Calculated properties

Task: estimate the LDA on r2SCAN+rVV10 geometries result for the 180° domain wall on (21-30) in wurtzite BeO (an IDB* with a kink every 2½ cells, whose step moves those kinks, at +2% biaxial strain across the polar axis) (remark: not checked against measurements).
Answer: domain-wall energy 254.6 mJ/m² and Peierls barrier of the domain wall per unit area 178.0 mJ/m²